First-principles data

* Ru(0001) slab with an ordered (2×2) overlayer of O adatoms in threefold hcp positions (¼ monolayer), surface Ru atom (bonded to 9 Ru, and to C of the adsorbate; 1.2 Å below the adsorbate-free surface's top heavy atom) beside the adsorbed product of the step RuCp2 → Ru(C5H5)* + C5H5*, at a coverage of 0.99/nm²: r2SCAN on r2SCAN+rVV10 geometries (remark: the product may have lower forms) Q_Bader of Ru (ground state) 0.13 e, Bader atomic charge q(Ru) in the core-hole final state, hole charge counted -0.19 e